DFT results

| crystal | symmetry | case | functional | result |
|---|---|---|---|---|
| ordered Cu2Sn0.5Ge0.5Te3 | Cm, #8 | ε_[010] = -0.5%, uniaxial | r2SCAN | d_max from Sn to its first coordination shell 2.860 Å; ⟨ε⊥⟩ 0.135 % |
| ZrSnS2Se2 | Cm, #8 | -3% (010) biaxial strain | r2SCAN | d_max from Sn to its first coordination shell 2.701 Å; strain along the (010) plane normal 2.044 % |
| Ti-Sn compound Ti3Sn | Pmmn, #59 | ε_[001] = -1%, uniaxial | r2SCAN | d_max from Sn to its first coordination shell 3.039 Å; ⟨ε⊥⟩ 0.251 % |
| Cu-Au-Sn compound Cu5Au5Sn2 | P2, #3 | at a pressure of 7.5 GPa | r2SCAN | d_max from Sn to its first coordination shell 2.916 Å; ΔV/V0 -4.862 % |
| ordered SnS0.2Te0.8 | Imm2, #44 | +3% (100) biaxial strain | r2SCAN | d_max from Sn to its first coordination shell 3.780 Å; strain along the (100) plane normal -1.623 % |
| ordered Ge0.5Sn0.5Te0.25S0.25Se0.5 | Cm, #8 | at a pressure of 2 GPa | r2SCAN+rVV10 | d_max from Sn to its first coordination shell 3.452 Å; ΔV/V0 -6.698 % |
| SnBr2I2 | C2/c, #15 | at a pressure of 1 GPa | r2SCAN+D3(BJ) | d_max from Sn to its first coordination shell 2.662 Å; ΔV/V0 -9.619 % |
| La-Ni-Pt-Sn compound La4NiPt3Sn2 | Cm, #8 | +1% (010) biaxial strain | r2SCAN | d_max from Sn to its first coordination shell 2.971 Å; strain along the (010) plane normal -1.266 % |
| tin platinum selenide (Sn2PtSe6) | C2/m, #12 | +1% (001) biaxial strain | r2SCAN+rVV10 | d_max from Sn to its first coordination shell 2.734 Å; strain along the (001) plane normal -1.008 % |
| Sn2Pb2SeTe3 | Cmmm | at 1 GPa | r2SCAN | d_max from Sn to its first coordination shell 3.230 Å; ΔV/V0 -2.145 % |
| Au3AgSn3 | Cm | -0.5% biaxial strain in the (100) plane | r2SCAN | d_max from Sn to its first coordination shell 3.196 Å; strain along the (100) plane normal 0.677 % |
| Ti-W-Sn compound Ti2WSn | Cmcm, #63 | - | r2SCAN | d_max from Sn to its first coordination shell 3.156 Å |
| tantalum tin platinum sulfide (TaSn2PtS8) | P2/m, #10 | -1% (001) biaxial strain | r2SCAN+rVV10 | d_max from Sn to its first coordination shell 2.546 Å; strain along the (001) plane normal 0.907 % |
| Cd2Sn2SiO8 | C2/m | at 2.5 GPa | r2SCAN | d_max from Sn to its first coordination shell 2.271 Å; ΔV/V0 -2.451 % |
| Au-Ag-Cu-Sn compound AuAg4CuSn4 | Pm, #6 | at a pressure of 2 GPa | PBEsol | d_max from Sn to its first coordination shell 3.234 Å; ΔV/V0 -2.314 % |
| PbMgSn3Se2Te3 | Amm2 | - | r2SCAN | d_max from Sn to its first coordination shell 3.560 Å |
| ZnSnGePAs | P1, #1 | +1% (001) biaxial strain | r2SCAN | d_max from Sn to its first coordination shell 2.696 Å; strain along the (001) plane normal -0.485 % |
| lead cadmium tin selenide (Pb2Cd2SnSe5) | P-1, #2 | at a pressure of 3 GPa | r2SCAN | d_max from Sn to its first coordination shell 3.029 Å; ΔV/V0 -4.644 % |
| hafnium zirconium tin nitride (Hf4ZrSnN8) | Amm2, #38 | ε_[010] = +1.2%, uniaxial | r2SCAN | d_max from Sn to its first coordination shell 2.391 Å; ⟨ε⊥⟩ -0.190 % |